crystal	space group	system	method	remark	enthalpy of formation [eV atom⁻¹]
Al1 As1 Mg1 Se1	R3m, #160	-	GGA-PBEsol	-	-0.78
Fe1 Ge3 Ir4 La2	P-4m2, #115	-	mBEEF	not the ground state; doubtful: it includes the strain energy of another functional's geometry	-0.78
Ag2 Sr1 Te2	I4/mmm, #139	-	r2SCAN-L	-	-0.76
Hf2 Mn1 Ni3	R-3m, #166	-	PET-OMat-S (machine-learned potential)	-	-0.40
As2 Hf1 Mn2	I4/mmm, #139	-	RPA@r2SCAN	-	-0.28
B2 Pd3	Imma, #74	-	vdW-DF3-opt1	doubtful: it includes the strain energy of another functional's geometry	0.02
Ag2 Bi1 Sn1 Te4	Imma, #74	Imma ordering, 62% unlike pairs	WC	doubtful: it includes the strain energy of another functional's geometry	-0.07
Ru11 Si5	Pm-3m, #221	-	r²SCAN	-	-0.19